[r²SCAN] monoclinic HgMoO4 (mercuric molybdate) in C2/c: G = 34 GPa, tensile modulus = 88 GPa
[r²SCAN] tetragonal Hf2ZrGeO8 in I-42m: G = 45 GPa, tensile modulus = 126 GPa